| compound | system | functional | remark | binding energy of the Ni 2p3/2 photoemission line (zero at the Fermi level, calibrated using one measured line) [eV] |
|---|---|---|---|---|
| bare (010) surface of NiSi (space group Pnma, b < a and b < c) | surface Ni atom (bonded to 4 Si, and to Mo of the adsorbate; 0.1 Å above the adsorbate-free surface's top heavy atom) beside reacted Mo(CO)6 (split into C5MoO5 (on Ni and Si) and CO (on Ni)), coverage 0.89 per nm² | PBEsol ΔSCF on r²SCAN+rVV10 geometries | its lab check passed, but had no case like this; the thin slab distorts; the surface is metastable, as it has a lower form; its calibration, in a metal, may not carry over; other products may be lower | 852.90 |